Calculated properties

Si5GeC2Sn2 in Imm2 was studied in DFT-PBE (remark: doubtful: it includes the strain energy of another functional's geometry), where its ΔE_mix vs. Imm2 Si5Ge3Sn2 and Imm2 Si5C3Sn2 equals -38.54 meV per atom.
Within DFT-PBEsol, TaVO5 in P2/m is found to have an average distance d_avg from V to the 5 nearest atoms of 1.807 Å.
Within DFT-PBEsol, Nb substituting for Ti in cubic SrTiO3 (on 1 of 7 sublattice sites) (remark: doubtful) is found to have a net spin magnetisation per cell of 0.172 μB and a largest local magnetic moment (spin contribution) of 0.023 μB.
The (001) facet of zirconium nickel arsenide ZrNi4As2 in P4_2/mnm (film 9.3 angstroms in thickness) was studied in DFT-PBEsol, where its specific surface energy equals 1.89 J/m².
A neutral native Pt interstitial in vacancy-ordered double perovskite Cs2PtI6 (36 atoms/cell) was studied in DFT-PBEsol, where its largest displacement of a host atom equals 0.242 Å.
Within DFT-PBE, cristobalite-type AlPO4 in I-4 is found to have an a of 5.079 Å, a unit-cell edge length c of 7.459 Å, a density ρ of 2.105 g/cc, a mean nearest-neighbour (NN) spacing of 1.578 Å and a minimum interatomic distance of 1.542 Å. When AlPO4 (trigonal, P3121) is measured, the density is 2.556 g/cm³ (single crystal, 298 K).
Within DFT (LDA), a nanosheet of scandium silver bromide ScAgBr4 in P2/m (2L) is found to have a theoretical bandgap of 1.24 eV.
The (010) facet of löllingite-type RuAs2 (film 6.2 angstroms in thickness) was studied in PET-OMat-S (machine-learned potential), where its specific surface energy equals 1.17 J/m².
Within HSE06@PBE, ordered Ge0.375Si0.625 in P3m1 is found to have a theoretical largest spacing between adjacent energy levels near the Fermi level of 0.808 eV and a theoretical E_LUMO − E_HOMO of 0.808 eV.
Within DFT (r2SCAN), the (010) facet of cadmium arsenide CdAs in Pbca (film 7.8 angstroms in thickness) is found to have an ionization potential (IP) of 4.71 eV.
Within DFT (r2SCAN), Ti2Pt2GeSi in P-4m2 is found to have an a of 4.175 Å and a unit-cell edge length c of 5.912 Å.
Within RPBE, the (100) facet of D022 TaAl3 (film 11.5 angstroms in thickness) is found to have an average DOS within approximately ±0.2 eV of the Fermi level of 0.399 states/eV per atom.
Within DFT-PBE, Mg substituting for Zn in manganese zinc sulfide MnZnS2 in Cm (on 1 of 8 sublattice sites) is found to have an a of 6.652 Å, a b-axis lattice constant of 3.894 Å, a unit-cell edge length c of 6.785 Å, an avg. dopant–NN distance (4 neighbors) of 2.449 Å and a per-atom volume change ΔV/V0 of 0.899 %.
Fe substituting for Ga (site 3 of 4) in ordered GaSe0.75S0.25 in P3m1 (-2.4% (0001) epitaxial strain, dopant fraction 1/16) was studied in PBE+rVV10L (remark: doubtful: the moment doesn't fit the electron count, so bands are partly filled on this k-mesh), where its net spin magnetisation per cell equals 4.494 μB and its largest local magnetic moment (spin contribution) equals 3.304 μB.
Within DFT (LDA), ordered Si0.5Ge0.5 in R-3m (remark: doubtful: it includes the strain energy of another functional's geometry) is found to have an E_f of 0.02 eV per atom.
half-Heusler TiCoSb was studied in DFT-PBEsol, where its a equals 5.817 Å. Measurements on TiCoSb (F-43m) find a = 5.872 Å (MgAgAs type (half-Heusler)).